* amorphous In-Zn oxide (In:Zn = 1:2), Zn atom (bonded to 3 O; 3.92 Å from the defect) at an O vacancy (charge 0; the missing O was bonded to 2 In and 2 Zn; nearest metals Zn at 1.5 Å, Zn at 1.6 Å, In at 2.3 Å, In at 2.6 Å and Zn at 2.9 Å): DFT (r2SCAN) (remark: not checked against measurements; a learned potential made the glass; with the core hole its sign may differ) Zn 1s binding energy shift in the initial-state approximation, relative to the Zn mean in the pristine film 0.71 eV, initial-state ΔBE(Zn 1s) vs. the same atom without the defect -0.06 eV
* 3R-moly disulfide, point defect Sr_Mo: r2SCAN+rVV10 (remark: this charge state isn't settled) minimum Sr–S interatomic distance in charge state 0 2.68 Å, strontium displacement from the lattice site in the 0 charge state 0.14 Å, minimum Sr–S interatomic distance in charge state -3 2.67 Å, strontium displacement from the lattice site in the -3 charge state 0.01 Å
* a-InGaZnO4 obtained at a quenching rate of 270 K ps⁻¹, In atom (neighbours O at 2.10, 2.14, 2.19 and 2.40 Å; nearest metal Ga at 2.94 Å; 3.43 Å from the defect) with the most spin in its sphere at an O vacancy holding one H (charge 0; as H on metal; the missing O was bonded to 2 In and 1 Zn; nearest metals In at 2.0 Å, Zn at 2.1 Å, In at 2.6 Å, Ga at 3.2 Å and Ga at 3.3 Å): DFT (r2SCAN) (remark: not checked against measurements; a learned potential made the glass; it may ionize in a larger cell; this method's Ga and In couplings were 30 to 70% too small in two measured radicals; the isotropic part lacks core polarization; this form is never the stable one in HSE06) Fermi contact term for ¹¹⁵In 6210 MHz, principal value of A(¹¹⁵In) with the smallest magnitude 6143 MHz, principal value of A(¹¹⁵In) with the second-largest magnitude 6146 MHz, ¹¹⁵In A-tensor principal value (largest by absolute value) 6341 MHz
* bixbyite diindium trioxide, point defect Mn_In, 6-coordinate In site, mean In–O bond length 2.18 Å, spin-only moments 3 μB (charge +1) and 4 μB (charge 0), charge 0 in a higher-lying local minimum: DFT (r2SCAN) (remark: one charge would lose its carrier to a band; such barriers missed their lab check, and real ones can be far lower) classical barrier for electron capture at charge state +1 (configuration-coordinate diagram) 0.36 eV
* Ge (germanium), (Ga_Ge–V_Ge) defect complex, lowest-energy configuration for each charge state: hybrid DFT (HSE06) (remark: the spin is unsure; a charge isn't stable at this strain) thermodynamic transition level 0/-1 above the valence band edge for -2% biaxial strain on (001), in the most stable defect orientation 0.146 eV
* CH3OH* decomposition to CH3O* + H* over Ir(211) in the presence of coadsorbed ethylcyclopentadienyl (EtCp) at 1.6 nm⁻², supercell area of 1.82 nm²: optB88-vdW//rev-vdW-DF2 (remark: the same calculation in rev-vdW-DF2 missed its lab check on clean surfaces' barriers; the clean surface's cell may differ in width) transition-state energy relative to that on the clean surface, both referenced to the gas phase -0.04 eV
* TiAl (space group P4/mmm), Cl trapped at a vacancy of Al, Cl next to 4 Ti and 4 Al, including the vacancy's formation, Cl taken from HCl with release of H2, removed Al referred to the pure element: r2SCAN+rVV10 on rescaled r2SCAN geometries (remark: not checked against measurements; run without spin, though r2SCAN would give the crystal moments) energy of solution ΔE_sol (ZPE not included) 2.50 eV, solution energy including r2SCAN zero-point energy 2.49 eV
* α-aluminum(III) oxide (space group R-3c), (Y_Al–V_Al) defect complex, charge 0, spin 1/2, about C1 symmetry, nucleus: Al with 6 O at 1.82 to 2.00 Å, 1.87 Å from the atom with the most spin: hybrid DFT (HSE06) (remark: a lower, rearranged state exists; the isotropic part lacks core polarization) principal ²⁷Al hyperfine coupling of smallest magnitude -21.6 MHz, intermediate-magnitude principal value of the ²⁷Al hyperfine tensor -24.9 MHz, principal ²⁷Al hyperfine coupling of largest magnitude -25.7 MHz
* solid Pr(phen)(S2CNEt2)3, molecular crystal, space group P21/c, Z = 4 in the primitive cell: rev-vdW-DF2 (remark: this method missed its lab check on differences between like compounds; this functional's sublimation energies depend on the pseudopotentials) electronic sublimation energy (no vibrational corrections) 266.6 kJ/mol, subl. enthalpy (298 K, ΔE_static − 2RT approximation) 261.7 kJ/mol, energy cost of breaking up the lattice into free molecules without geometry relaxation 287.8 kJ/mol, ΔE_intra (crystal conformation → relaxed gas-phase conformation) -21.2 kJ/mol
* Ca-Nb co-doped wurtzite GaN with 8.33% Ca and 4.17% Nb on the cation sites, zero stress, single Ga42Ca4Nb2N48 SQS, monodomain state: DFT (LDA) (remark: the same calculation in r2SCAN+rVV10 missed its lab check) piezoelectric modulus d33 5.1 pm/V, piezoelectric modulus d31 -2.4 pm/V, piezoelectric modulus d15 -3.9 pm/V, clamped-film piezoelectric coefficient d33,f along c 3.36 pm/V
* AlN (aluminium nitride), (Hf_Al–Li_Al) defect complex, charge +1, spin 1, about Cs symmetry, nucleus: Hf with 5 N at 1.99 to 2.82 Å, part of the defect, 4.43 Å from the atom with the most spin: r2SCAN on HSE06 geometries integrated spin magnetization in the atom's Voronoi volume 0.004 electrons
* a-InGaO (In:Ga = 2:1), O atom (neighbours Ga at 2.13 Å (which has 6 O), In at 2.14 Å (6 O), In at 2.18 Å (7 O), In at 2.23 Å (6 O)), non-defective cell, melt-quench realization 2, spectrum broadened by 1 eV, photon energies calibrated using the experimental ZnO peak: LAK with a full core hole on r2SCAN geometries (remark: not checked against measurements; a learned potential made the glass) O K-edge XANES peak height (absolute cross section, peak 1 of 3) 0.97 Mb, peak absorption cross section at the oxygen K edge (2nd peak out of 3) 0.87 Mb, σ_abs at the 3rd of 3 O K-edge peaks 0.81 Mb
* tetragonal NbAs (niobium monoarsenide) (space group I4_1md), freestanding 1.73 nm thick membrane with (100) surface orientation, made, at 300 K, for charge transport in the [010] direction in a slab of 10 atomic planes: PBEsol + non-self-consistent spin-orbit coupling on rescaled r2SCAN geometries (remark: not checked against measurements; functionals differ widely on its moments; very sensitive to the Fermi level) G_ball/W (ΔEF = -0.2 eV) 7.04 G₀/nm, G_ball/W (ΔEF = -0.1 eV) 6.00 G₀/nm, G_ball/W (ΔEF = +0.1 eV) 4.01 G₀/nm, G_ball/W (ΔEF = +0.2 eV) 4.07 G₀/nm
* BP (F-43m) with C on 1.56% of the P sites (6.7×10²⁰ cm⁻³), periodic array of neutral dopants, at the undoped r2SCAN lattice, no spin-orbit coupling: LAK on r2SCAN geometries (remark: not checked against measurements) E_VBM − EF (pristine host, rigid bands, equal hole concentration) 0.231 eV, D(EF) for rigid bands of the pure host at matched hole density 4.5e+21 per eV per cm³
* Si (elemental silicon), point defect O_Si, μ_tot(q = +1) = 1 μB, μ_tot(q = 0) = 0 μB: hybrid DFT (HSE06) (remark: it has rearranged away from the named sites) generalised configuration coordinate offset ΔQ between the +1 and 0 charge states 5.69 amu^½ Å, peak atomic displacement for the +1/0 charge-state pair 0.68 Å
* (-111)-oriented monoclinic HfO2 after surface hydroxylation (2.3 × 10¹⁴ terminal and 2.3 × 10¹⁴ bridging OH groups/cm²), C atom (in C7H12NOZr; bonded to H, 2 C and Zr; one of 5 alike) of the adsorbed product of the step O-Zr(C5H5)(NMe2)2* + H2O → O-Zr(C5H5)(NMe2)(OH)* + HNMe2 (earlier: ZrCp(NMe2)3 binds at O-H and loses NMe2 as HNMe2), θ = 0.76 nm⁻²: PBEsol ΔSCF on r2SCAN+rVV10 geometries (remark: not checked against measurements; the product may have lower forms) C 1s binding energy shift with respect to C bonded to H, 2 C and Zr in the free CpZr(NMe2)3 molecule 0.03 eV
* amorphous phase of In-Ga-Zn-O with 1:2:1 cation stoichiometry, O atom (bonded to 3 Ga; 3.01 Å from the defect) at an O vacancy (charge 0; the missing O was bonded to 1 In, 1 Ga and 1 Zn; nearest metals In at 1.3 Å, Ga at 1.7 Å, Zn at 3.2 Å, In at 3.4 Å and Zn at 3.5 Å): LAK on r2SCAN geometries (remark: such values missed their lab check; a learned potential made the glass; includes a lasting rearrangement of the glass) C_Q (e²qQ/h) of ¹⁷O 6.05 MHz
* monoclinic CoGe (space group C2/m), (001) top surface, current in that plane and perpendicular to [010], single crystal with fully diffuse surfaces: r2SCAN + a Boltzmann size-effect model (remark: not checked against measurements; its bulk resistivity comes from a calculation that missed its lab check) square-wire resistivity at 295 K and 5 nm linewidth 145 μΩ·cm, square-wire resistivity at 295 K and 10 nm linewidth 95.9 μΩ·cm, square-wire resistivity at 295 K and 20 nm linewidth 71.6 μΩ·cm
* α-aluminium trifluoride, point defect O_i: DD-RSH-CAM (remark: a lower state may be missing; a charge may not be stable; the host's gap may be too wide; this method missed its lab check) (0/-) defect level above the top of the valence band 9.52 eV, (0/-) defect level below the bottom of the conduction band 6.01 eV
* tetragonal TiO2 (titanium(IV) oxide) (space group P4_2/mnm), rutile-type, pulled along [100] with all other stress components at zero: DFT (r2SCAN) initial modulus of elasticity 153 GPa
* rhombohedral lanthanum aluminium oxide (space group R-3c), point defect N_O, M_tot = 1 μ_B at q = +2, M_tot = 2 μ_B at q = +1, metastable state at q = +1: DFT (r2SCAN) (remark: one charge is never the lowest (negative U); a lower electronic state was found; this method missed its lab check) (2+/+) defect level above the top of the valence band 3.84 eV, (2+/+) defect level below the bottom of the conduction band 0.55 eV
* bare (001) face of tetragonal W2N adopting the β-Mo2N structure, ordered monolayer of the amine C12H27N (R-NH2 → RNH2*, R = dodecyl), 1-molecule cell, 5.46 molecules/nm²: rev-vdW-DF2 (remark: this kind of calculation missed its lab check; such tilts were far too large) chain tilt angle from the surface normal 23 degrees
* an extra Ga atom in amorphous TiO2, charge +3, Fermi level at mid-gap, mean over cells' lowest sites: HSE06 on r2SCAN geometries (remark: not checked against measurements; a learned potential made the glass) incorporation energy relative to an isolated Ga atom -6.67 eV
* α-cristobalite SiO2(101) surface with a single-silanol density of 4.9 nm⁻², reaction O-Zr(NMe2)3* + O3 → O-Zr(NMe2)2(NMeCH2-OOOH)* (oxidant's insertion; following O-H* + Zr(NMe2)4 → O-Zr(NMe2)3* + HNMe2; the grafted Zr is bonded to one O and one OH of the surface), 1.63 nm² supercell: transition-state theory on HSE06-D3(BJ)//r2SCAN+rVV10 (remark: not checked against measurements; a higher saddle may lie on the way; a lower path may exist; a spin crossing wasn't calculated; an electron probably moves on adsorption; its electronic state is in doubt; one determinant describes ozone poorly; other bonds change too; the starting surface has a lower form; the surface has already gained unpaired spins) log10 of the surface reaction rate constant in s⁻¹, starting from the adsorbed state, at 100 °C 0.0, log10 of the surface reaction rate constant in s⁻¹, starting from the adsorbed state, at 200 °C 2.8, log10 of the surface reaction rate constant in s⁻¹, starting from the adsorbed state, at 300 °C 4.6, log10 of the surface reaction rate constant in s⁻¹, starting from the adsorbed state, at 400 °C 5.9
* cubic Cu (copper) (space group Fm-3m), (111) cleavage through a layer of substitutional Sn on Cu sites, Γ_Sn = 9.04 nm⁻² (1 per 2 primitive 2D cells), cell charge q = 0, cleaved between atomic planes spaced by 2.06 Å: r2SCAN+rVV10 on r2SCAN geometries (remark: not checked against measurements; the guests by themselves already part the crystal) relaxed cleavage energy (sum over both faces) 1.762 J m-2
* amorphous phase of In-Ga-Zn-O with 2:3:1 cation stoichiometry, O atom (bonded to 2 In and 1 Ga; to 1 In and 2 Ga without the defect; 3.99 Å from the defect) at an O vacancy (charge +2; the missing O was bonded to 2 In, 1 Ga and 1 Zn; nearest metals In at 2.1 Å, Ga at 2.2 Å, In at 2.3 Å, Zn at 2.6 Å and In at 3.2 Å): LAK on r2SCAN geometries (remark: such values missed their lab check; a learned potential made the glass) C_Q (e²qQ/h) of ¹⁷O 5.87 MHz
* Ga vacancy with added 3 H near the interface of amorphous Al2O3 on β-Ga2O3(-201), 2.3 Å into β-Ga2O3 from interface 1: DFT (r2SCAN) (remark: one site in one model; this method missed its lab check) relaxed O-H bond length, charge 0 0.972 Å, harmonic O-H stretch wavenumber, charge state 0 3562 cm-1, anharmonic O–H stretching frequency, charge state 0 3317 cm-1, harmonic ν̃(O–D) for defect charge 0 2593 cm-1, ν_anh(O-D), charge 0 2464 cm-1
* aqueous cleavage of the Si-O bond of Si(OH)3-OC2H5 (a cluster model of deposited SiO2) by water (helped by H3PO4), with 3 extra explicit water molecules and 1 M etchant, via an associative route other than the lowest route identified: ωB97M-V/C-PCM//B3LYP-D4 (remark: this method missed its lab check) free energy of activation ΔG_act (25 °C, max. rise from reactants or any prior minimum) 88.0 kJ/mol
* amorphous phase of In-Ga-Zn-O with 1:4:1 cation stoichiometry, O atom (neighbours Ga at 1.86 Å (which has 4 O), Ga at 1.90 Å (4 O), Ga at 2.03 Å (5 O); 2.52 Å from the defect) at an O vacancy (charge +2; the missing O was bonded to 1 In and 2 Ga; nearest metals Ga at 2.6 Å, In at 2.6 Å, Ga at 2.8 Å, Ga at 3.0 Å and Ga at 3.2 Å), spectral broadening 1 eV, measured ZnO peak used as the energy calibration standard: LAK with a full core hole on r2SCAN geometries (remark: not checked against measurements; a learned potential made the glass) O K-edge XANES peak height (absolute cross section, peak 1 of 2) 1.08 Mb, peak absorption cross section at the oxygen K edge (2nd peak out of 2) 0.80 Mb
* reaction Co(Me-amd)2(g) + 7/4 SiH(CH3)3(g) → Co(s) + 7/4 Si(CH3)3(N(C(CH3)(NCH3))(CH3))(g) + 1/4 N2(g) + CH4(g), Me-amd: N,N'-dimethylacetamidinate: RPBE//rev-vdW-DF2 (remark: this method missed its lab check, putting depositions too far uphill) ΔE_rxn (electronic) -2.35 eV, ΔrG at 200 °C, pi = 1 bar for every gas -2.23 eV, ΔrG at 300 °C, pi = 1 bar for every gas -2.23 eV, ΔrG at 400 °C, pi = 1 bar for every gas -2.23 eV
* hexagonal Mg (elemental magnesium) (space group P6_3/mmc), (10-11)-oriented surface, 17.0 Å thick slab, relaxed (1×1) surface cell, cleaved between planes 2.02 Å apart, topmost Mg atom: DFT (r2SCAN) outward relaxation relative to the bulk-terminated position 0.02 Å, lateral displacement relative to the bulk-terminated position 0.02 Å, nearest-neighbour Mg-Mg distance 3.124 Å
* InP (indium monophosphide), (P_In–Si_In) defect complex, charge +1, atom: Si with 4 P at 2.20 to 2.31 Å, part of the defect: PBEsol ΔSCF on r2SCAN geometries (remark: such values missed their lab check; one k-point can split like atoms by about 0.3 eV; the frozen core may make Si's shifts 10 to 20% too large) ΔEB(Si 2p) relative to Si_In (q = +1) -0.46 eV